First-principles data

cubic CoSi2 (space group Fm-3m), unsupported 3.99-nm-thick nanosheet with (111) faces, made, 39-atomic-layer slab, Si-terminated on both sides, unrelaxed spacing of 0.77 Å to the subsurface Co layer by r2SCAN meta-GGA (remark: not checked against measurements) → energy per atom relative to the bulk crystal at 0 K 0.066 eV atom⁻¹, effective surface energy γ_eff at 0 K (excess energy per nominal area) 1.70 J/m²
cubic TiN (space group Fm-3m), unsupported nanowire of diameter 0.48 nm with its axis along [111], made, 14-atom Ti7N7 repeat unit by PBEsol on rescaled r2SCAN geometries (remark: not checked against measurements) → energy per atom relative to the bulk crystal at 0 K 1.522 eV atom⁻¹, effective surface energy γ_eff at 0 K (excess energy per nominal area) 3.13 J/m²